Computed values

β-MgCl2 (space group P-3m1), neutral Li interstitial, under +1% of biaxial strain in the (0001) plane, 27-atom cell / rVV10 / largest shift of a host atom 0.310 Å
ordered SrSe0.75S0.25 (space group Pm-3m), neutral S_i, supercell of 32 atoms / r2SCAN / largest shift of a host atom 0.998 Å
ScIn4GaN6 (space group C2/m), neutral N_i, supercell of 24 atoms / PBEsol / largest shift of a host atom 0.719 Å
rock-salt TiN (space group Fm-3m), neutral H interstitial, 32-atom cell / PBE / largest shift of a host atom 0.185 Å
SrAg4PSb (space group R3m), neutral Ag-on-Sr antisite, 28-atom cell / PBEsol / largest shift of a host atom 1.355 Å
NbSiC2 (space group P63mc), neutral H_i, supercell of 32 atoms / PBE / largest shift of a host atom 0.042 Å
caesium hexafluorosilicate (Cs2SiF6) (space group Fm-3m), neutral Cu_i, supercell of 36 atoms / r2SCAN / largest shift of a host atom 0.009 Å
4H-germanium (space group P63/mmc), neutral Ge_i, supercell of 32 atoms / PBE / largest shift of a host atom 0.166 Å
BaHfO2S (space group P4mm), neutral Hf_i, supercell of 30 atoms / PBEsol / largest shift of a host atom 0.524 Å
rhodium trifluoride (RhF3) (space group R-3c), neutral O_i, supercell of 32 atoms / PBEsol / largest shift of a host atom 1.115 Å
WSiC2 (space group P3m1), neutral Li_i, supercell of 32 atoms / PBEsol / largest shift of a host atom 0.157 Å
ordered Hf0.5Zr0.5O2 (space group P21/m), neutral V_O (site 4 of 4), supercell of 24 atoms / PBEsol / largest shift of a host atom 0.176 Å
silicon carbide (SiC) (space group Amm2), neutral V_C (next to 2 C), +3% biaxial strain in the (001) plane of the ordered structure, 32-atom supercell / PBEsol / largest shift of a host atom 0.258 Å
Mo2SBr2 (space group Cmcm), neutral O_i, supercell of 30 atoms / r2SCAN+D3(BJ) / largest shift of a host atom 1.013 Å
HfZrCrN3 (space group P3m1), neutral N_i, supercell of 36 atoms / PBE / largest shift of a host atom 0.731 Å
half-Heusler YNiBi, neutral B_i, supercell of 24 atoms / PBEsol / largest shift of a host atom 0.100 Å
Zr3AlN (space group Cmcm), neutral V_Zr (15-fold site), supercell of 30 atoms / PBE / largest shift of a host atom 0.139 Å
BaLaGaO4 (space group I4mm), neutral V_O (next to 1 Ga), supercell of 35 atoms / PBE / largest shift of a host atom 0.823 Å
B1 scandium mononitride, neutral Li_i, supercell of 32 atoms / r2SCAN / largest shift of a host atom 0.201 Å
ordered W0.75Mo0.25S2 (space group P-6m2), neutral Mo_i, supercell of 48 atoms / PBE+D3(BJ) / largest shift of a host atom 0.967 Å
NbMoS4 (space group R3m), neutral S_i, supercell of 24 atoms / PBE+D3(BJ) / largest shift of a host atom 1.020 Å
ordered In0.25Ga0.25Al0.5P (space group Pm), neutral In_i, supercell of 32 atoms / PBEsol / largest shift of a host atom 2.878 Å
NbWS2Se2 (space group P-6m2), neutral Li interstitial, 24-atom cell / PBE+D3(BJ) / largest shift of a host atom 0.988 Å
Cd2AsP3 (space group C2), neutral P interstitial, 24-atom cell / PBEsol / largest shift of a host atom 1.757 Å